Simulation summary

## (010) MgAl2 surface (Cmmm, orthorhombic), 6.3 Å slab
PBE results
surface energy: 0.82 J/m²

## HfZrCN (R3m), (11-20) surface, 6.5 Å film
PBEsol results
surface energy: 3.36 J/m²